monoclinic P21/c ZrO₂ co-doped with Ba (3.12%) and W (3.12%) on the cation sublattice, zero stress, one Zr₃₀BaWO₆₄ special quasirandom structure (SQS) by r²SCAN+rVV10 → mean Born effective charge on Ba atoms 2.90 e, mean Born effective charge on Zr atoms 5.33 e, mean Born effective charge on W atoms 6.87 e, mean Born effective charge on O atoms -2.65 e